Crystal; Symmetry; Functional; Lightness (L*); a* (CIELAB colour); Yellowness (b*); CIELAB chroma C*
Hf1 P1 Sc1 Se1; R3m, #160; r²SCAN; 68; 8; 7; 11
Cu6 Pt1 Zn2; C2/m, #12; r²SCAN; 85; 4; 10; 11
As3 Cd4 K1; R-3m, #166; r²SCAN+rVV10; 64; 6; -8; 10
In3 Ni1 Pt2 Sc3; P-62m, #189; r²SCAN; 79; 1; 6; 6